Calculated properties

We ran r²SCAN on YInGa2 in P4/mmm, No. 123 and found that its bandwidth of hyperbolic dispersion is 0.00 eV and its average interband ε₂ between 800 and 2500 nm is 34.

We ran r²SCAN on La3Ni7Ga4 in C2/m, No. 12 and found that its bandwidth of hyperbolic dispersion is 0.00 eV and its average interband ε₂ between 800 and 2500 nm is 44.

We ran r²SCAN on Y2Pt5Cu2Ga in P4/mbm, No. 127 and found that its bandwidth of hyperbolic dispersion is 0.00 eV and its average interband ε₂ between 800 and 2500 nm is 53.

When Mg9In4 in I4/m, No. 87 is calculated with r²SCAN, the bandwidth of hyperbolic dispersion is 0.00 eV and the average interband ε₂ between 800 and 2500 nm is 70.

When CaHfNi2 in P4/mmm, No. 123 is calculated with r²SCAN, the bandwidth of hyperbolic dispersion is 0.00 eV and the average interband ε₂ between 800 and 2500 nm is 34.

We ran r²SCAN on Ca2RhCuN in P4/mmm and found that its bandwidth of hyperbolic dispersion is 0.25 eV and its average interband ε₂ between 800 and 2500 nm is 16.

When V2FeRh3 in Cmmm, No. 65 is calculated with r²SCAN, the bandwidth of hyperbolic dispersion is 0.00 eV and the average interband ε₂ between 800 and 2500 nm is 46.

We ran r²SCAN on Cu2PdTe2Se in C2/m, No. 12 and found that its bandwidth of hyperbolic dispersion is 0.04 eV and its average interband ε₂ between 800 and 2500 nm is 30.

When Ba2AgAl in P21/m is calculated with r²SCAN, the bandwidth of hyperbolic dispersion is 0.00 eV and the average interband ε₂ between 800 and 2500 nm is 28.

We ran r²SCAN on CaNiAu in Imma, No. 74 and found that its bandwidth of hyperbolic dispersion is 0.00 eV and its average interband ε₂ between 800 and 2500 nm is 48.

When Ca3Pt in Pnma, No. 62 is calculated with r²SCAN, the bandwidth of hyperbolic dispersion is 0.00 eV and the average interband ε₂ between 800 and 2500 nm is 29.

We ran r²SCAN on Ni3Cu4Ge2 in P-62m, No. 189 and found that its bandwidth of hyperbolic dispersion is 0.00 eV and its average interband ε₂ between 800 and 2500 nm is 52.

When YAgSn2 in P4/mmm, No. 123 is calculated with r²SCAN, the bandwidth of hyperbolic dispersion is 0.00 eV and the average interband ε₂ between 800 and 2500 nm is 44.

When Ce2Tc3Cu in C2/m, No. 12 is calculated with r²SCAN, the bandwidth of hyperbolic dispersion is 0.00 eV and the average interband ε₂ between 800 and 2500 nm is 69.

When La3Ni7Cu2 in R-3m is calculated with r²SCAN, the bandwidth of hyperbolic dispersion is 0.00 eV and the average interband ε₂ between 800 and 2500 nm is 44.

When CaIn2Bi2 in Cmcm is calculated with r2SCAN+rVV10, the bandwidth of hyperbolic dispersion is 0.00 eV and the average interband ε₂ between 800 and 2500 nm is 52.

When Hf2ZrPt2 in P4/mbm is calculated with r²SCAN, the bandwidth of hyperbolic dispersion is 0.00 eV and the average interband ε₂ between 800 and 2500 nm is 50.

When BaCaNi in P21/m, No. 11 is calculated with r2SCAN+rVV10, the bandwidth of hyperbolic dispersion is 0.00 eV and the average interband ε₂ between 800 and 2500 nm is 26.

When ZrCu2Ga2 in I4/mmm, No. 139 is calculated with r²SCAN, the bandwidth of hyperbolic dispersion is 0.00 eV and the average interband ε₂ between 800 and 2500 nm is 25.

We ran r²SCAN on LaCo2Ge in P63/mmc and found that its bandwidth of hyperbolic dispersion is 0.00 eV and its average interband ε₂ between 800 and 2500 nm is 26.

When La6In5Ga in Cmmm is calculated with r²SCAN, the bandwidth of hyperbolic dispersion is 0.00 eV and the average interband ε₂ between 800 and 2500 nm is 40.

We ran r²SCAN on Ca3MgZn in Cmcm, No. 63 and found that its bandwidth of hyperbolic dispersion is 0.00 eV and its average interband ε₂ between 800 and 2500 nm is 22.

We ran r²SCAN on YPt2CuGa in I-4m2, No. 119 and found that its bandwidth of hyperbolic dispersion is 0.00 eV and its average interband ε₂ between 800 and 2500 nm is 44.

When alpha-Ti in P63/mmc is calculated with r²SCAN, the bandwidth of hyperbolic dispersion is 0.00 eV and the average interband ε₂ between 800 and 2500 nm is 38.

We ran r²SCAN on Ca2Pd4AgSn3 in P-4m2 and found that its bandwidth of hyperbolic dispersion is 0.00 eV and its average interband ε₂ between 800 and 2500 nm is 35.

We ran r²SCAN on Mg2IrPd in P4/mmm and found that its bandwidth of hyperbolic dispersion is 0.00 eV and its average interband ε₂ between 800 and 2500 nm is 25.

When Mg3Pd4Ga2 in P-3m1, No. 164 is calculated with r²SCAN, the bandwidth of hyperbolic dispersion is 0.00 eV and the average interband ε₂ between 800 and 2500 nm is 21.

We ran r²SCAN on NiCu2Zn9 in P-1, No. 2 and found that its bandwidth of hyperbolic dispersion is 0.00 eV and its average interband ε₂ between 800 and 2500 nm is 20.

We ran r²SCAN on SrPd2InSn in P21/m, No. 11 and found that its bandwidth of hyperbolic dispersion is 0.00 eV and its average interband ε₂ between 800 and 2500 nm is 35.

When Mg3RhGa in Pmmn, No. 59 is calculated with r²SCAN, the bandwidth of hyperbolic dispersion is 0.00 eV and the average interband ε₂ between 800 and 2500 nm is 24.

We ran r²SCAN on Y2Ir4Ge3Si in P-4m2, No. 115 and found that its bandwidth of hyperbolic dispersion is 0.00 eV and its average interband ε₂ between 800 and 2500 nm is 33.

When Y4Rh3Zn in Pmmm, No. 47 is calculated with r²SCAN, the bandwidth of hyperbolic dispersion is 0.00 eV and the average interband ε₂ between 800 and 2500 nm is 35.